We ran PBEsol on the (100) facet of Si5C [Imm2] (5.3 Å film) and found that its mean nearest-neighbour distance is 2.025 Å, its slab thickness between the outermost nuclei is 4.270 Å and its closest atom–atom distance is 1.802 Å.
We ran PBEsol on the (010) facet of Ge2BiSbTe5 [Cm] (9.1 Å film) (remark: doubtful) and found that its electron work function is 4.60 eV.